Calculated properties

According to HSE06 + one-dimensional multiphonon theory, a C interstitial defect complexed with Ga on a lattice site in Si (spin magnetic moments of 0 and 1 μB in charge states +1 and 0, respectively, metastable in charge state +1) (remark: one charge would lose its carrier to a band; such values missed their lab check badly, and real capture can be far faster) has a hole capture cross-section σp at room temperature via direct multiphonon emission, defect charge q = 0 before capture of 2.9e-17 cm², a hole capture cross-section σp at 150 K via direct multiphonon emission, defect charge q = 0 before capture of 5.1e-18 cm², a hole capture cross-section σp at 450 K via direct multiphonon emission, defect charge q = 0 before capture of 4.6e-17 cm², a Cp (300 K, direct multiphonon capture, defect charge q = 0 before capture) of 4.5e-10 cm³/s and an activation energy of the hole capture cross section near 300 K for charge state 0 of 0.04 eV.

At the DFT-HSE06 level, V_O near the a-HfO₂/a-In₂O₃ interface (d = 1.6 Å from interface 2 into a-In₂O₃, local coordination 4 × In) (remark: one site in one model) shows a net spin magnetic moment in charge state +2 of 0.00 Bohr magnetons and a minimum In–In distance across the vacancy (q = +2) of 3.48 Å.

According to HISS, hydrogen interstitial near the heterointerface of an amorphous Al₂O₃ film on amorphous InGa₃Zn₂O₈ (host a-Al₂O₃, depth from interface 1: 1.9 Å, bonded neighbors: 1 O at q = +1, 1 Ga at q = -1) (remark: one site in one model; one charge is only metastable; the H stays a proton, with its electrons on the stack's own atoms; the same calculation in HSE06 missed its lab check) has a +1/0 CTL referenced to the VBM of amorphous InGa₃Zn₂O₈ of 4.52 eV.

According to ωB97X-D3(BJ), the gas-phase addition MoO2Br2 + HI → MoO(OH)Br2I has a charge on the molybdenum centre in the product by Hirshfeld partitioning of 0.77 e.